Computed values

| Crystal | Space group | Case | Method | Result |
|---|---|---|---|---|
| HfPd₄ScSi₂ | Amm2 | indium dopant on a silicon site (next to 6 Pd and 3 Sc), 1 of 8 replaced | SOGGA | substitutional energy 1.49 eV |
| Al₄RhRu | Cmmm | - | RPA@r²SCAN | mixing enthalpy with respect to I4/mmm RuAl₂ and I4/mmm RhAl₂ 35.82 meV atom⁻¹ |
| CaMg₄Sn₃ | P4/mmm | neutral antisite calcium on the tin sublattice (8-fold site), calculated in a cell of 32 atoms | BEEF-vdW | DOS near EF (about ±0.4 eV) 0.365 states/eV per atom |
| CrSbSe(001) surface | P2₁3 | film 9.4 angstroms in thickness | HSE | calculated VBM–CBM gap 0.46 eV |